Task: estimate the DFT-LDA result for a neutral native Sn interstitial (Sn(i)) in Sn2HfSiO6 (R3, No. 146) (40-atom supercell, referenced to the pure elements) (remark: doubtful: it includes the strain energy of another functional's geometry).
Answer: E_form 1.86 eV

Q: What does PET-OMat-S+D3(BJ) (machine-learned potential) give for neutral Zr on the Ca site (ZrCa) in Ca6ZrSe8 (Fm-3m, No. 225) (30-atom supercell, referenced to the pure elements)?
A: The E_form is 2.19 eV.

Task: estimate the HSE result for a neutral native Te interstitial (Te(i)) in Sc3Sb2Te (P63/mmc, No. 194) (48-atom supercell, referenced to the pure elements) (remark: doubtful: it includes the strain energy of another functional's geometry).
Answer: E_form 3.75 eV

Task: estimate the r²SCAN result for a neutral Se vacancy (site 4 of 8) in Cu4Ga3AlSe8 (P1) (32-atom cell, from the pure elements) (remark: doubtful: it includes the strain energy of another functional's geometry).
Answer: E_form 3.09 eV